Computed values

Q: What does B1WC give for a Pd dopant on a Si site in monoclinic SiS₂ [P2₁/c] (1 in 12)?
A: The calculated energy gap between occupied and unoccupied states is 1.659 eV.

Q: What does r2SCAN+D3(BJ) give for a neutral Se monovacancy (6-fold site) in monoclinic Zr₅P₂Se₄ [C2/m] (33-atom cell)?
A: The electronic density of states near the Fermi level (within about 0.4 eV) is 0.422 states/eV per atom.

Q: What does rVV10 give for a sheet of Hf3ZrTiSe10 [Cm] (2 layers)?
A: The CBM depth below vacuum is 5.4 eV.

Q: What does DFT-r2SCAN give for a Si dopant on an In site (site 8 of 8) in orthorhombic ordered InP₀.₁₂₅As₀.₃₇₅Sb₀.₅ [Pmm2] (1 in 16)?
A: The unit-cell edge length a is 4.463 Å, the unit-cell parameter b is 4.456 Å, the c is 25.03 Å, the ⟨d⟩ from the doped site to its 4 NNs is 2.634 Å and the ΔV/V (per-atom volumes) is -0.854 %.

Task: estimate the PET-OMat-S (machine-learned potential) result for the (0 1 0) face of monoclinic HfZrCoSi₂ [C2/m] (7.7 Å film).
Answer: E_surf 2.3 J/m2

Q: What does DFT-HSE06 give for monoclinic ordered Al₀.₆₂₅Ga₀.₃₇₅As₀.₇₅Sb₀.₂₅ [Cm]?
A: The calculated electronic band gap is 1.1 eV.

Q: What does SevenNet-0 (machine-learned potential) give for the neutral B interstitial in trigonal LiBa₃Ta₂O₉ [P-3m1] (30-atom cell, from the pure elements)?
A: The defect formation enthalpy ΔHf is -4.0 eV.

Task: estimate the MS-B86bl result for the (11-20) surface of PtAgCu5Al [R3m] (10.4 Å film).
Answer: work function Φ 4.7 eV

Task: estimate the r2SCAN+rVV10 result for a neutral N monovacancy in cubic Fe₇GaN₂ [Fm-3m] (40-atom cell).
Answer: electronic density of states near the Fermi level (within about 0.4 eV) 0.684 states/eV per atom, electron spin polarization in an energy window around EF -64.02 % and largest atomic spin magnetic moment 3.109 μ_B

Task: estimate the SCAN+rVV10 result for the (0 0 1) face of monoclinic Ag₂Cu₃Al [P2/m] (13.1 Å film).
Answer: electronic density of states near the Fermi level (within about 0.2 eV) 0.274 states/eV per atom

Q: What does DFT-PBEsol give for tetragonal CrTiCN [P4mm]?
A: The elastic modulus C13 is 122.9 GPa, the elastic modulus C33 is 589.8 GPa, the elastic modulus C44 is 132.9 GPa, the largest atomic spin magnetic moment is 1.881 μ_B, the Poisson's ratio νH in the Hill approximation is 0.248 and the longitudinal wave velocity of the polycrystalline aggregate is 9.358 km/s.

Q: What does rVV10 give for Nb substituting for Ta in ZrTaSe2Te2 [P-3m1] (8.33% Nb) (remark: doubtful: the cells may differ in a second way, such as a distortion that only some of them made, so their differences needn't come from the stated change)?
A: The electronic density of states near the Fermi level (within about 0.4 eV) is 0.421 states/eV per atom.

Task: estimate the DFT-PBEsol result for a (001) film of Pd2Te (about 12 Å thick, with Ni for the outermost Pd).
Answer: mean distance to the closest neighbouring atom 2.583 Å, thickness between the outermost atoms 10.10 Å and distance from a substituted site to the nearest host atom in the film 2.486 Å

Task: estimate the SOGGA11 result for a neutral O interstitial in TiFe2Al [P4/mmm] (32-atom cell).
Answer: electronic density of states near the Fermi level (within about 0.4 eV) 0.911 states/eV per atom, electron spin polarization in an energy window around EF -0.99 %, net spin magnetisation per cell 0.140 μ_B and largest atomic spin magnetic moment 0.016 μ_B

Task: estimate the DFT-HSE06 result for a neutral B monovacancy (next to 4 P) in trigonal Al₃B₃P₄As₂ [P3m1] (48-atom cell).
Answer: calculated largest gap near EF 0.273 eV and calculated energy gap between occupied and unoccupied states 0.000 eV

Task: estimate the DFT (LDA) result for the (1 0 1) face of tetragonal TaW₄Mo₅ [P4/mmm] (12.4 Å film) (remark: doubtful: it includes the strain energy of another functional's geometry).
Answer: E_surf 4.1 J/m2

Q: What does optB88-vdW give for Pt2CuAgBi4 [P2/m]?
A: The electronic density of states near the Fermi level (within about 0.4 eV) is 0.391 states/eV per atom.

Q: What does DFT-PBEsol give for the (0001) face of trigonal Ru₂Co [P-3m1] (18.9 Å film)?
A: The net magnetization is 0.3 μB per atom.

Task: estimate the r2SCAN+SOC result for the (1 1 0) face of orthorhombic MoPt₃ [Pmmm] (6.8 Å film).
Answer: work function Φ 5.4 eV

Q: What does HSE12 give for As substituting for Pt in Pt2In3 [P-3m1] (1 in 12)?
A: The electronic density of states near the Fermi level (within about 0.4 eV) is 0.197 states/eV per atom.

Task: estimate the DFT-HSE06 result for a S dopant on a Se site in a sheet of Mg₂SeI₂ (1 in 7).
Answer: CBM depth below vacuum 3.2 eV

Q: What does DFT-HSE06 give for the (110) surface of Mg4Sc3Ag [P4/mmm] (9.8 Å film)?
A: The work function Φ is 3.8 eV.

Task: estimate the TM result for an Al dopant on a Cd site in tetragonal CdZn₂Se₃ [I-4m2] (1 in 5) (remark: doubtful: it includes the strain energy of another functional's geometry).
Answer: energy of substitution 0.7 eV

Q: What does SOGGA give for a film with its surfaces parallel to the (111) planes of Y₂FeGa₆ (about 15 Å thick (on the ordered crystal's own axes), with Al for the outermost Ga)?
A: The net magnetization is 0.2 μB per atom.

Task: estimate the r2SCAN+rVV10 result for an As dopant on an O site (site 3 of 4) in triclinic Na₂H₂Ni₃P₂O₁₀ [P-1] (1 in 20) (remark: doubtful: the run may have ended in a false, metastable or unconverged electronic or spin state).
Answer: calculated largest gap near EF 0.645 eV and calculated energy gap between occupied and unoccupied states 0.607 eV

Task: estimate the DFT-r2SCAN result for MgHfTiO5 [Cmc21].
Answer: unit-cell edge length a 3.862 Å, unit-cell parameter b 9.996 Å, c 10.14 Å, density 5.611 g cm⁻³, mean distance to the closest neighbouring atom 1.944 Å and average nearest-neighbor distance around Mg (CN = 6) 2.108 Å

Q: What does DFT-HSE06 give for a Ga dopant on a Zn site in cubic ZnInSn [F-43m] (1 in 8)?
A: The electronic density of states near the Fermi level (within about 0.4 eV) is 0.413 states/eV per atom.

Task: estimate the HISS result for the (110) surface of Sc3ZnN [Cmcm] (6.3 Å film).
Answer: electronic density of states near the Fermi level (within about 0.2 eV) 0.632 states/eV per atom

Q: What does r2SCAN+SOC give for Sn substituting for Ta (site 3 of 4) in Ta4Nb2VC7 [R3m] (8.33% Sn)?
A: The electronic density of states near the Fermi level (within about 0.4 eV) is 0.350 states/eV per atom.

Q: What does DFT-r2SCAN give for Pb substituting for In in Sc3In2AlN6 [P2/m] (1 in 4)?
A: The energy of substitution is 2.7 eV.

Task: estimate the DFT-PBEsol result for orthorhombic ordered ZnS₀.₂₅Se₀.₅Te₀.₂₅ [Amm2].
Answer: electron band mass 0.10 m0

Experiment gives Ge0.8Si0.2 (alloy, Fd-3m) a band gap of 0.86 eV (single crystal).
Q: What does DFT-r2SCAN give for monoclinic ordered Ge₀.₈Si₀.₂ [C2/m]?
A: The calculated largest gap near EF is 0.617 eV and the calculated energy gap between occupied and unoccupied states is 0.617 eV.